formula  symmetry  system  theory  calculated Eg [eV]
ordered FeAsTe0.5Se0.5  P-1, No. 2  -  DFT (r2SCAN)  0.82
TaAgCu4  F-43m  on the lattice of TaRhCu4  optB86b-vdW  0.00